Computed values

Calculations on a neutral zirconium vacancy (site 2 of 3) in zirconium niobium nitride Zr3Nb4N7 (Cm) (42-atom cell) with HISS yield an electronic density of states near the Fermi level (within about 0.4 eV) of 0.119 states/eV per atom.
Calculations on the (110) facet of Hf2PdCu intermetallic (P4/mmm) (9.2 Å film) with SCAN+rVV10 yield a work function of 4.17 eV.
With r²SCAN+rVV10, we obtain for the (101) facet of Nb2Co intermetallic (I4/mcm) (9.6 Å film) an electronic density of states near the Fermi level (within about 0.2 eV) of 1.059 states/eV per atom.
With r2SCAN meta-GGA, we obtain for the (001) facet of Pd2Al intermetallic (Pnma) (7.8 Å film) an electronic density of states near the Fermi level (within about 0.2 eV) of 0.344 states/eV per atom.
With HSE06 hybrid DFT, we obtain for Ni substituting for Ru in Sc3RuAl2 (P4/mmm) (1 in 4) (remark: doubtful) a substitution energy E_sub of 1.01 eV.
With r²SCAN+rVV10, we obtain for Ca4PbTe5 (I4/mmm) an enthalpy of formation of -1.63 eV atom⁻¹.
With r2SCAN meta-GGA, we obtain for the (11-20) facet of copper indium oxide CuInO3 (R3m) (8.5 Å film) (remark: doubtful: the cells may differ in a second way, such as a distortion that only some of them made, so their differences needn't come from the stated change) an ionization energy of 6.02 eV.
Calculations on C substituting for N (site 4 of 4) in Mo7RuN8 (P3m1) (1 in 16) with r2SCAN meta-GGA yield a lattice constant a of 5.740 Å, a lattice parameter c of 5.637 Å, an average distance from the dopant site to its 6 nearest neighbors of 2.162 Å and a change in cell volume per atom of 0.206 %.
With PBEsol+D3, we obtain for the (11-20) facet of lead cadmium tin sulfide PbCdSnS3 (P3m1) (4.0 Å film) (remark: doubtful: it includes the strain energy of another functional's geometry) a γ_surf of 0.44 J m⁻².
Calculations on the (11-20) facet of CoPdCuSn intermetallic (P3m1) (3.9 Å film) with GGA-PBEsol yield a magnetic moment per atom of 0.40 μB per atom.
With HSE06 hybrid DFT, we obtain for a neutral Ga-on-Pt antisite in Ba2Pt6GaGe (R-3m) (30-atom cell, from the pure elements) (remark: doubtful: it includes the strain energy of another functional's geometry) an E_f of 0.48 eV.
Calculations on a sheet of Hf2S3Se (Pm) (2 layers) with MGGAC (remark: doubtful) yield an electron effective mass m* of 0.47 m0.
With DFT-LDA, we obtain for a neutral native copper interstitial in K2CuPbN6O12 (Fmmm) (44-atom cell, from the pure elements) (remark: doubtful: it includes the strain energy of another functional's geometry) an E_f of 0.98 eV.
With PBEsol+SOC, we obtain for the (001) surface of CoNi (C2/m) (3.8 Å film) an electronic density of states near the Fermi level (within about 0.2 eV) of 1.460 states/eV per atom, a maximum local spin moment of 1.748 Bohr magnetons and a largest absolute orbital contribution to an atom's magnetic moment of 0.092 Bohr magnetons.
Calculations on MgBePbGeP4 (I-4) with SG4 yield an enthalpy of formation of -0.11 eV atom⁻¹.
Calculations on a neutral titanium antisite on the silver site in Ti3Ag2 intermetallic (I4/mmm) (25-atom cell, Ag-rich) with HSE06 hybrid DFT (remark: doubtful: it includes the strain energy of another functional's geometry) yield an E_f of 0.90 eV.
With HSE06 hybrid DFT, we obtain for the hafnium tantalum tungsten carbide Hf5TaW2C8 (P2/m) a calculated Eg of 0.00 eV.
With GGA-PBEsol, we obtain for the (11-20) facet of AuCu5Sn6 intermetallic (P-31m) (10.8 Å film) an electronic density of states near the Fermi level (within about 0.2 eV) of 0.414 states/eV per atom.
Calculations on sulfur on the selenium site (site 1 of 3) in lanthanum bismuth selenide La6BiSe5 (C2/m) (1 in 15) with r2SCAN meta-GGA yield a lattice constant a of 7.573 Å, a lattice parameter b of 13.14 Å, a lattice parameter c of 7.597 Å, an average distance from the dopant site to its 6 nearest neighbors of 2.974 Å and a change in cell volume per atom of -0.575 %.
With PBEsol+U, we obtain for the (100) facet of VO2(R) (4.5 Å film) an electronic density of states near the Fermi level (within about 0.2 eV) of 0.143 states/eV per atom, a spin polarization P close to the Fermi level of 100 % and a maximum local spin moment of 1.211 Bohr magnetons.
Calculations on the (100) surface of BaSr2O3 (Immm) (3.7 Å film) with r2SCAN meta-GGA yield an ionization energy of 3.18 eV.
With GGA-PBEsol, we obtain for Mg2CdZnSe4 (P3m1) an average volume per atom of 25.7 Å³/atom.
With MS1, we obtain for NbMo2Pt (Ama2) (remark: doubtful: it includes the strain energy of another functional's geometry) an enthalpy of formation of -0.27 eV atom⁻¹.
Calculations on a neutral Rb vacancy in RbMg4P2As (P4/mmm) (32-atom cell, from the pure elements) with HSE06 hybrid DFT (remark: doubtful: it includes the strain energy of another functional's geometry) yield an E_f of 3.31 eV.